Within r2SCAN+D3(BJ), BaSe2O5 (C2/c) is found to have a hole eff. mass (directional harmonic avg.) of 1.346 m₀. Within hybrid DFT (HSE06), CaNbO4(110) surface (P-1) (3.7 Å film) is found to have a conduction band minimum below the vacuum level of 2.65 eV.